MACE-MPA-0 (machine-learned potential) predicts that the trigonal TaSiC<sub>2</sub> (11-20) surface (P3m1, trigonal) (9.6 Å film) has a specific surface energy of 1.64 J m-2.

RPBE predicts that the monoclinic Cr<sub>3</sub>Se<sub>4</sub> (110) surface (C2/m, monoclinic) (7.0 Å film) (remark: doubtful: it includes the strain energy of another functional's geometry) has a specific surface energy of 0.45 J m-2.

r2SCAN meta-GGA predicts that the tetragonal NiCuAl (110) surface (I4mm, tetragonal) (12.3 Å film) (remark: doubtful: it includes the strain energy of another functional's geometry) has a specific surface energy of 1.60 J m-2.

LDA (VWN) predicts that the (001) surface of AuInSn (C2/m) (11.6 Å film) (remark: doubtful: it includes the strain energy of another functional's geometry) has a specific surface energy of 0.50 J m-2.